compound  system  method  remark  surface stress along the 10.37 Å cell edge (tensile positive) [N/m]  surface stress f_⊥ (perpendicular to the 10.37 Å cell edge, positive for tension) [N/m]  shear surface stress along the 10.37 Å cell edge (absolute value) [N/m]
a free-standing (-101) film of 8 cation layers cut from monoclinic (P21/c) HfO2  2×1 cell, bare  r2SCAN+rVV10  not checked against measurements  -2.22  5.44  0.01